Computed values

When an O atom (bonded to 1 In and 2 Ga; 3.38 Å from the defect) at interstitial H (charge +1; as a hydroxyl; nearest metals Ga at 2.5 Å, Ga at 2.6 Å, In at 2.7 Å, In at 3.0 Å and In at 3.0 Å) in amorphous indium-gallium oxide (1:1 In:Ga) is calculated with HSE06 on r²SCAN geometries (remark: such values missed their lab check; a learned potential made the glass), the quadrupole coupling C_Q of ¹⁷O is 5.09 MHz.
When Mg substituting for Si in 4H-SiC (4H polytype, charge -2, on the Si site with 4 C at 1.88 to 1.89 Å, atom: Si with 4 C at 1.81 to 1.91 Å, 3.1 Å from the defect) is calculated with PBEsol ΔSCF on r²SCAN geometries (remark: such values missed their lab check; the frozen core may make Si's shifts 10 to 20% too large), the core-level Si 2p binding-energy shift (relative to the same site in the perfect crystal) is -0.95 eV and the core-level Si 2p binding-energy shift (relative to the mean over Si's sites in the perfect crystal) is -0.93 eV.
When CH₃C(O)O* → CH₃CO* + O* on Ir(211) is calculated with harmonic transition-state theory on rev-vdW-DF2 (remark: this method missed its lab check on barriers), the log10 of the forward rate constant in s⁻¹ (200 °C) is -1.2, the log10 of the forward rate constant in s⁻¹ (300 °C) is 1.1, the log10 of the forward rate constant in s⁻¹ (400 °C) is 2.7 and the log10 of the backward rate constant in s⁻¹ (300 °C, per site at unit coverages) is 0.1.
We ran r²SCAN-D4/SMD//B3LYP-D4 on Si-O bond breaking by OH⁻(aq) in SiO₂ modeled as a Si(OH)F₂-OSiH₃ cluster (1 M etchant, 3 more waters treated explicitly, associative channel) (remark: this method missed its lab check) and found that its Gibbs energy of the reactant complex relative to the separated reactants (25 °C) is -39.1 kJ/mol, its Gibbs energy of the first transition state relative to the separated reactants (Si-O forms and 2 H transfers, 25 °C) is 11.7 kJ/mol, its Gibbs energy of the intermediate relative to the separated reactants (adduct, 25 °C) is -54.6 kJ/mol, its Gibbs energy of the second transition state relative to the separated reactants (Si-O breaks, 25 °C) is -3.9 kJ/mol and its Gibbs energy of the product complex relative to the separated reactants (25 °C) is -47.5 kJ/mol.
We ran r²SCAN on Mo substituting for Zr in Pb₂ZrTiO₆ (#160) (remark: the spin is unsure) and found that its local moment on the Mo atom (charge -1, in its PAW sphere) is 2.25 μB.
When the reaction [C4H9O3P]H* + HfI4 → [C4H9O3P]HfI3* + HI at a full inhibitor layer of butylphosphonic acid (bound by BuPO3H2 + OH* → PC4H10O3* + H2O; 3.4 per nm²) on a-SiO₂ with a surface OH coverage of 4.1 per nm² (1.45 nm² surface unit cell) is calculated with optB88-vdW//r²SCAN+rVV10 (remark: not checked against measurements; a chelated product may be lower; one patch of a glass that a learned potential made; the slab has a lower form), the reaction energy (from the separated reactants to the adsorbed products) is -1.79 eV and the reaction energy (from the separated reactants to the separated products) is -1.15 eV.
When a Ga atom (bonded to 4 O; 3.53 Å from the defect) at interstitial H (charge -1; as H on metal; nearest metals Zn at 1.7 Å, Zn at 1.8 Å, Ga at 2.2 Å, Zn at 2.9 Å and Zn at 3.1 Å) in amorphous In-Ga-Zn-O (In:Ga:Zn = 1:1:2) is calculated with LAK on r²SCAN geometries (remark: such values missed their lab check; a learned potential made the glass; usually not the lowest form at this charge; includes a lasting rearrangement of the glass), the quadrupole coupling C_Q of ⁷¹Ga is 23.0 MHz.
We ran r²SCAN + SOC + Boltzmann transport with a constant relaxation time on PtHg4 (Im-3m) (r2SCAN structure) (remark: the same calculation in r2SCAN missed its lab check on Hall coefficients for a constant mean free path) and found that its ordinary weak-field Hall coefficient at 295 K (negative if electron-like) is 32.5 ×10⁻¹⁰ m³/C.
We ran ωB97M-V//ωB97X-D3(BJ) on gaseous Rh(C4H6)⁻ (anion of: (butadiene)rhodium) (remark: a ground state's spin is unsure) and found that its ground-state spin multiplicity is 1.
When the gas-phase dissociation GeH2(CO)⁺ → GeH2⁺ (as loosely held pieces) + CO is calculated with ωB97M-V//ωB97X-D3(BJ) (remark: not checked against measurements), the dissociation energy at 0 K is 0.85 eV.
When adsorbed Al(C₂H₅)₃ on NiAl(110) (mixed Al/Ni termination, CO precoverage 4.3 nm⁻²) (0.94 nm² surface supercell) is calculated with optB88-vdW//rev-vdW-DF2 (remark: the same calculation in rev-vdW-DF2 missed its lab check on clean surfaces; it may split as it lands), the adsorption energy (negative if bound) is -1.26 eV and the change in adsorption energy from the clean surface (positive if weaker) is -0.01 eV.
We ran optB88-vdW//r²SCAN+rVV10 on the reaction Si-H* + SiH3Me → Si-SiH2Me* + H2 (SiH3Me = methylsilane) on Si(110), with one H on each top Si atom (1.25 nm² cell) (remark: not checked against measurements) and found that its reaction energy (from the separated reactants to the adsorbed products) is -0.18 eV, its reaction energy (from the separated reactants to the separated products) is -0.11 eV and its desorption energy of the gaseous product is 0.07 eV.
We ran harmonic transition-state theory on optB88-vdW//rev-vdW-DF2 on the Mo(110) surface reaction step Zn(C₂H₅)₂F(s) + MoF₅(s) → Mo(C₂H₅)F₅(s) + Zn(C₂H₅)F(s), with (s) denoting an adsorbed surface species (remark: the same calculation in rev-vdW-DF2 missed its lab check on barriers; a bond is so stretched that an adsorbate may be little more than its pieces; the barrier may be far too high, as the path may not begin at the reactant's lowest pose; only an estimate, as no saddle converged; a reactant or product has no intact minimum) and found that its log10 of the forward rate constant in s⁻¹ (200 °C, per site at unit coverages) is 3.1, its log10 of the forward rate constant in s⁻¹ (300 °C, per site at unit coverages) is 4.7 and its log10 of the forward rate constant in s⁻¹ (400 °C, per site at unit coverages) is 5.9.
When the reaction RuO4 → RuO3* + O* at a full inhibitor layer of hexafluoroacetylacetone (enol) (bound by Hhfac → C5HO2F6* + ½ H2; 2.5 per nm²), less one molecule per cell, on bare Ru(0001) (1.57 nm² cell, gas at 10 Pa) is calculated with transition-state theory on r²SCAN+rVV10 (remark: not checked against measurements; from a constrained structure, not a true saddle; the inhibitors move aside, over an unknown barrier; with estimated vibrations), the Arrhenius activation energy of the reaction from the adsorbed state (250 °C) is 0.43 eV, the log10 of the prefactor of the reaction from the adsorbed state in s⁻¹ (250 °C) is 13.2, the log10 of the rate constant of the reaction from the adsorbed state in s⁻¹ (250 °C) is 9.1, the log10 of the reverse rate constant in s⁻¹ (250 °C) is 3.9 and the log10 of the reaction probability per collision (250 °C) is 0.0.
We ran rev-vdW-DF2 on an ordered monolayer of the thiol C6H6S (R-SH → RS* + H*, R = phenyl, H* on a surface anion) on bare m-HfO₂(001) surface (coverage 3.79 molecules nm⁻², 2 per surface cell) (remark: this kind of calculation missed its lab check) and found that its monolayer thickness (from the uncoated surface's top atom to the molecules', not counting H) is 4.6 Å.
When antisite disorder in HfAl (Cmcm) (long-range order parameter 0.75, where 1 is ordered and 0 random) is calculated with r²SCAN on PBEsol geometries (remark: a cell changed shape, which a film might not allow), the density of states at the Fermi level is 0.58 states/(eV atom) and the energy above the perfect crystal is 0.134 eV/atom.
We ran r²SCAN-D4//ωB97X-D3(BJ) on the fragmentation of gaseous CHF₂CN into CHF₂ and CN⁻ upon electron capture (parent molecule: difluoroacetonitrile) (remark: not checked against measurements) and found that its thermochemical threshold energy at 0 K is 0.82 eV.
When a Zn atom (neighbours O at 1.84, 1.88 and 2.01 Å; nearest metal Ga at 3.13 Å; 2.01 Å from the defect) at an O vacancy (charge +1; the missing O was bonded to 1 In, 1 Ga and 1 Zn; nearest metals In at 2.0 Å, Zn at 2.0 Å, Ga at 2.6 Å, Ga at 3.2 Å and In at 3.8 Å) in a-InGaZnO₄ (cooling rate 3 K/ps) is calculated with LAK on r²SCAN geometries (remark: not checked against measurements; a learned potential made the glass; it may ionize in a larger cell; the isotropic part lacks core polarization; this form is never the stable one in HSE06), the isotropic ⁶⁷Zn hyperfine coupling is 32.4 MHz, the principal ⁶⁷Zn hyperfine value (smallest in size) is 28.4 MHz, the principal ⁶⁷Zn hyperfine value (middle in size) is 31.4 MHz and the principal ⁶⁷Zn hyperfine value (largest in size) is 37.5 MHz.
When an O atom (neighbours Ga at 1.81 Å (which has 5 O), Ga at 1.83 Å (4 O), Zn at 1.92 Å (4 O); 3.01 Å from the defect) at an O vacancy holding one H (charge -1; as H on metal; the missing O was bonded to 2 Ga and 1 Zn; nearest metals Ga at 1.7 Å, Zn at 1.8 Å, Ga at 2.5 Å, Zn at 3.1 Å and Zn at 3.3 Å) in amorphous Ga-Zn oxide (Ga:Zn = 1:5) is calculated with r²SCAN (remark: not checked against measurements; a learned potential made the glass; metals trap two of the electrons, and in HSE06 such forms are almost never as stable as charge +1; without the cell's charged background, about 0.2 eV higher per unit of positive charge; with the core hole its sign may differ), the initial-state O 1s binding-energy shift (relative to its element's mean in the defect-free film) is -0.59 eV and the initial-state O 1s binding-energy shift (relative to the same atom without the defect) is -0.77 eV.
When a freestanding 0.71 nm (111) film of Al₃Sc (#221) (3-layer slab at 300 K, current in the [101̄] direction) is calculated with r²SCAN (remark: not checked against measurements; very sensitive to the Fermi level), the ballistic conductance per width (Fermi level shifted by -0.2 eV) is 4.48 G₀/nm, the ballistic conductance per width (Fermi level shifted by -0.1 eV) is 2.52 G₀/nm, the ballistic conductance per width (Fermi level shifted by +0.1 eV) is 4.41 G₀/nm and the ballistic conductance per width (Fermi level shifted by +0.2 eV) is 5.38 G₀/nm.
We ran scalar-relativistic r²SCAN on a pair of neutral In and Pb atoms in vacuum (lowest-energy electronic solution found) and found that its highest occupied orbital energy (2.6 Å apart) is -4.59 eV.
When gaseous ZrCp2(NH2)2 is calculated with PBE0-D3(BJ), the dipole moment is 0.36 D, the HOMO energy is -5.72 eV, the theoretical HOMO-LUMO gap is 5.49 eV, the zero-point energy is 575.9 kJ/mol, the standard entropy at 298 K is 476 J/(mol K) and the harmonic wavenumber of the strongest infrared band is 813 cm-1.
We ran LAK on r²SCAN geometries on an O atom (neighbours In at 2.09 Å (which has 6 O), In at 2.09 Å (4 O), In at 2.10 Å (6 O); 2.4 Å from the defect) at interstitial H (charge -1; as H on metal; nearest metals Ga at 1.7 Å, Ga at 1.8 Å, In at 2.7 Å, Zn at 3.0 Å and Ga at 3.3 Å) in amorphous In-Ga-Zn-O (In:Ga:Zn = 2:1:2) (remark: such values missed their lab check; a learned potential made the glass; usually not the lowest form at this charge) and found that its quadrupole coupling C_Q of ¹⁷O is 5.15 MHz and its field-gradient asymmetry η is 0.55.
We ran r²SCAN on a single interstitial Mg atom in a-AlN (net charge +2, mean of the cells) (remark: a learned potential made the glass) and found that its Bader charge of Mg (at the start of migration) is 1.69 e, its net spin moment (at the start of migration) is 0 μB, its distance from Mg to its nearest atom (at the start of migration) is 2.00 Å and its strain energy of the glass (at the start of migration) is 2.13 eV.
When the gas-phase abstraction Ir(MeCp)(chd) + H → Ir(cyclo[C(CH2)CHCHCHCH])(chd) + H2 (chd: 1,3-cyclohexadiene) is calculated with r²SCAN-D4//ωB97X-D3(BJ) (remark: the same calculation in ωB97M-V missed its lab check on transition metals' reaction enthalpies), the reaction enthalpy at 298 K is -66.6 kJ/mol.
When Mg on Ga's site next to a vacancy of N in wurtzite GaN (P63mc) (in its lowest form at each charge) is calculated with r²SCAN (remark: not checked against measurements), the relaxation volume (charge 0) is 0.3 Å³, the slope of the formation energy with tensile biaxial strain in the (001) plane (charge 0) is -4 meV/% and the slope of the formation energy with tensile strain under uniaxial stress along [100] (charge 0) is -1 meV/%.
We ran rev-vdW-DF2 on the elementary step CHCHCH* → C₂H₂* + CH* on CoAl(110) with mixed Al/Co termination and found that its C-C distance in the transition state (breaking bond) is 1.86 Å, its magnitude of the transition state's imaginary frequency (rigid slab) is 415 cm-1, its net Bader charge on the adsorbate in the transition state is -1.85 e and its zero-point correction to the forward barrier is -0.03 eV.
When an O atom (neighbours Zn at 2.07 Å (which has 4 O), In at 2.09 Å (6 O), In at 2.11 Å (6 O), In at 2.20 Å (5 O); 2.5 Å from the defect) at interstitial H (charge -1; as H on metal; nearest metals Zn at 1.7 Å, In at 2.0 Å, In at 3.0 Å, Zn at 3.1 Å and In at 3.5 Å) in amorphous In-Ga-Zn-O (In:Ga:Zn = 5:1:3) is calculated with r²SCAN (remark: not checked against measurements; a learned potential made the glass; usually not the lowest form at this charge; without the cell's charged background, about 0.2 eV higher per unit of positive charge; with the core hole its sign may differ), the initial-state O 1s binding-energy shift (relative to its element's mean in the defect-free film) is -0.63 eV and the initial-state O 1s binding-energy shift (relative to the same atom without the defect) is -0.56 eV.
We ran HSE06 on interstitial F in non-crystalline In-Zn oxide of metal ratio In:Zn = 1:3 (fluoride site at q = -1, bond lengths F–Zn 2.00 Å, F–In 2.36 and 2.47 Å, Fermi level at the CBM, relative to ½F₂) (remark: a learned potential made the glass; not checked against measurements; one site in one model) and found that its formation energy (charge -1) is -2.81 eV.
When the band of the N-H stretch of weakly hydrogen-bonded NH bonded to three Al (one mode per cell) at the reacting site before the step N-H* + MoO2Cl2 → N-MoO2Cl* + HCl on AlN(10-10), with one NH2 on each top Al and one H on each top N (0.9 nm² cell) is calculated with r²SCAN+rVV10 (remark: rough for a hydrogen-bonded group), the anharmonic wavenumber (Morse estimate) is 3122 cm-1.
We ran LAK on r²SCAN geometries on an O atom (bonded to 2 In and 2 Ga at 1.99 to 2.21 Å) in amorphous In-Ga-Zn oxide (In:Ga:Zn = 2:1:1) (defect-free, quenched sample 4) (remark: such values missed their lab check; a learned potential made the glass) and found that its quadrupole coupling C_Q of ¹⁷O is -1.36 MHz.
We ran r²SCAN+rVV10 on rescaled rev-vdW-DF2 geometries on a substitutional Ga impurity at a lattice site 3.6 Å beneath the (100) surface of Cu (remark: the same calculation in rev-vdW-DF2 missed its lab check on pure metals) and found that its substitution energy (Ga taken from gaseous GaH3 minus 3/2 H2, Cu returned to solid Cu) is -1.97 eV and its segregation energy (from the like site 5.4 Å deep, negative if this site is favored) is 0.02 eV.